Simulation summary

La2MgIr3Ge4 (P-4m2, no. 115) | r²SCAN | energy of formation: -0.8 eV per atom
DyHoCF2 (P3m1, no. 156) | r²SCAN | energy of formation: -2.7 eV per atom
SrAg2In4 (Pnma) | r²SCAN | energy of formation: -0.3 eV per atom
C24H14O4 (P-1, no. 2) | r2SCAN+rVV10 | energy of formation: -0.1 eV per atom
Li5Mn3Fe2O10 (P-1) | r2SCAN+U | energy of formation: -2.0 eV per atom
BaY2Si6 (P6/mmm, no. 191) | r²SCAN | energy of formation: -0.4 eV per atom
Ti3Rh2 (P4/mmm, no. 123) | r²SCAN | energy of formation: -0.7 eV per atom
Ni7Ge (P-6m2, no. 187) | r²SCAN | energy of formation: -0.1 eV per atom
CdNiF4 (Cmmm, no. 65) | r2SCAN+U | energy of formation: -2.4 eV per atom
NbPd3Al2 (P4/mmm) | r²SCAN | energy of formation: -0.7 eV per atom
C10H8N2S2 (C222_1, no. 20) | r2SCAN+rVV10 | energy of formation: 0.1 eV per atom
LiNd5Se8 (I-4, no. 82) | r2SCAN+rVV10 | energy of formation: -2.1 eV per atom
AgSnSeF (P4/nmm, no. 129) | r²SCAN | energy of formation: -1.0 eV per atom
C13H16FN5O2S2 (P-1, no. 2) | r2SCAN+rVV10 | energy of formation: -0.2 eV per atom
NaAuCl6 (C2/m) | r2SCAN+rVV10 | energy of formation: -0.8 eV per atom
Pt2GaSi2 (P6_3/mmc, no. 194) | r²SCAN | energy of formation: -0.6 eV per atom